We ran optB88-vdW//rev-vdW-DF2 on the reaction Al(MeCp)I* → AlI* + (MeCp)* on Al/Sc-terminated Al3Sc(111) (remark: this method puts whole depositions too far uphill; an adsorbate has partly split) and found that its reaction energy (each species adsorbed separately) is -0.42 eV.
When the reaction CH3CHCHCH2* → CH2CHCHCH2* + H* on Ru(10-15) is calculated with r²SCAN+rVV10//rev-vdW-DF2 (remark: not checked against measurements), the reaction energy (each species adsorbed separately) is -0.68 eV.
When the reaction O-H* + HfCp(NMe2)3 → O-Hf(C5H5)(NMe2)2* + HNMe2 (HfCp(NMe2)3 = (cyclopentadienyl)tris(dimethylamido)hafnium) at a full inhibitor layer of trimethoxy(propyl)silane (bound by Si(nPr)(OMe)3 + H* → SiC5H13O2* + CH4O; 2.8 per nm²) on amorphous SiO2 with 4.1 OH per 100 Å² of surface (1.45 nm² periodic slab model) is calculated with ωB97M-V//r²SCAN+rVV10 (remark: not checked against measurements; a spectator ligand has slipped on or left its metal; one patch of a glass that a learned potential made; the slab has a lower form), the reaction energy (from the separated reactants to the adsorbed products) is 1.86 eV.
When the reaction Ta(NMe2)5 → Ta(NMe2)4* + NMe2* (Ta(NMe2)5 = pentakis(dimethylamido)tantalum) on clean Cu(111) (0.88 nm² periodic slab model) is calculated with optB88-vdW//r²SCAN+rVV10 (remark: not checked against measurements), the reaction energy (from the separated reactants to the adsorbed products) is -0.61 eV.
When the elementary step *Al(CH3)3 + *MoO2Cl2 → *Al(CH3)3Cl + *MoO2Cl on the Mo(111) surface is calculated with RPBE//rev-vdW-DF2 (remark: this method puts whole depositions too far uphill), the reaction energy (each species adsorbed separately) is 0.72 eV.
We ran rev-vdW-DF2 on the reaction Ir(Me-amd)(CO)2* + O* → Ir(CO)2* + CH3NC(CH3)(O)NCH3* on Ir(111) (Me-amd: N,N'-dimethylacetamidinate) (remark: this method puts whole depositions too far uphill) and found that its reaction energy (each species adsorbed separately) is 0.79 eV.
We ran HSE06-D3(BJ)//r²SCAN+rVV10 on the reaction NH3(g) → NH2* + H* (dissociative adsorption; NH2 goes to the Ga atom and H to the N atom) at two bonded surface atoms (bare Ga and bare N) on clean GaN(10-10), with one Sc atom in the nearest like top site that isn't bonded to the site (1.32 nm² cell) (remark: not checked against measurements) and found that its reaction energy (from the separated reactants to the product) is -2.86 eV.
When CHCHCHC* decomposition to CHCHC* and CH* over the Si-terminated (210) facet of HfSi (lattice parameters ordered b < c < a) is calculated with r²SCAN+rVV10//rev-vdW-DF2 (remark: not checked against measurements), the reaction energy (each species adsorbed separately) is 0.22 eV.
We ran r²SCAN+rVV10//rev-vdW-DF2 on the reaction Al(Me-amd)(C2H5)2* → Al(Me-amd)(C2H5)* + C2H5* on Al-terminated θ-CuAl2(001) (Me-amd: N,N'-dimethylacetamidinate) (remark: this method puts whole depositions too far uphill) and found that its reaction energy (each species adsorbed separately) is -0.05 eV.
When *CHC → *C2 + *H over W(110) is calculated with r²SCAN+rVV10//rev-vdW-DF2 (remark: not checked against measurements), the reaction energy (each species adsorbed separately) is -0.28 eV.
When the reaction PH* → P* + H* (decomposition of an adsorbed fragment; the group's H moves to a surface Si atom that is bonded to its site) bridging neighbouring atoms of two dimers in one row (Si and Si) on otherwise clean silicon (001)-(2×1) surface (2.36 nm² simulation cell) is calculated with HSE06-D3(BJ)//r²SCAN+rVV10 (remark: not checked against measurements; a state with two lone dangling bonds may have a lower, spin-polarized form; other bonds change too; the path was followed in a higher electronic state; the surface rearranged as it relaxed), the reaction energy is -0.92 eV.
We ran RPBE//rev-vdW-DF2 on the reaction Ni(tmeda)(C2H4)Cl* → Ni(tmeda)Cl* + C2H4* on Al/Ni-terminated NiAl(110) (tmeda: tetramethylethylenediamine) (remark: this method puts whole depositions too far uphill; a bond is so stretched that an adsorbate may be little more than its pieces) and found that its reaction energy (each species adsorbed separately) is -0.43 eV.
We ran r²SCAN+rVV10//rev-vdW-DF2 on the reaction SiClCH3* → SiCH3* + Cl* on Si-terminated hexagonal MoSi2(10-11) (remark: not checked against measurements) and found that its reaction energy (each species adsorbed separately) is -0.58 eV.
When splitting of chemisorbed NbCl2 into adsorbed NbCl and a chlorine adatom on Si-terminated NbSi2(10-12) is calculated with optB88-vdW//rev-vdW-DF2 (remark: this method puts whole depositions too far uphill; the surface itself rearranges), the reaction energy (each species adsorbed separately) is -0.09 eV.
When CH3N(C)CH2C(CH2)O* + O* → CH3N(C)CH2C(CH)O* + OH* on Ni(111) is calculated with RPBE//rev-vdW-DF2 (remark: not checked against measurements), the reaction energy (each species adsorbed separately) is 0.30 eV.